First-principles data

According to HSE06-D3(BJ)//r2SCAN+rVV10, the reaction [C5H7O2]* + Hf(OtBu)4 → OtBu* + [C5H7O2]Hf(OtBu)3* (Hf(OtBu)4 = tetrakis(tert-butoxo)hafnium) at a full inhibitor layer of acetylacetone (enol) (bound by Hacac + OH* → C5H7O2* + H2O; 3.3 per nm²), less one molecule per cell, on amorphous HfO$_2$ surface bearing 6.7 OH groups per nm² (lateral cell area: 1.19 nm²) (remark: not checked against measurements; an unconfirmed saddle; crowded by its periodic images; one patch of a glass that a learned potential made) has an E$_a$ from the adsorbed state of 1.93 eV.
At the HSE06-D3(BJ)//r2SCAN+rVV10 level, the ligand transfer O* + NbCl5 → O-NbCl4* + Cl*, which hands Cl to a top Si atom (originally bonded to 4 O) on amorphous SiO$_2$ containing 1.4 free OH per nm² (lateral cell area of 1.45 nm²) (remark: not checked against measurements; a higher saddle may lie on the way; a lower path may exist; one patch of a glass that a learned potential made; the site is in a strained three-membered ring; the surface is metastable, as it has a lower form) shows an intrinsic activation energy (relative to the adsorbed reactant) of 0.93 eV, an energy of the TS referenced to the separated reactants of -0.12 eV, a backward reaction barrier of 1.77 eV and an overall barrier (largest rise from any state to a later one) of 0.93 eV.